crystal; symmetry; system; method; result
W3ReS5Se3; P3m1; -; r2SCAN+D3(BJ); electronic density of states near the Fermi level (within about 0.4 eV) 0.240 states/eV per atom
tetragonal MgAg5Cd4; P4/mmm; -2% biaxial strain in the (110) plane; DFT-r2SCAN; "electronic density of states near the Fermi level (within about 0.2 eV) 0.238 states/eV per atom; energy relative to the unstrained structure 8.611 meV atom⁻¹; mean biaxial stress (tension positive) -3.765 GPa"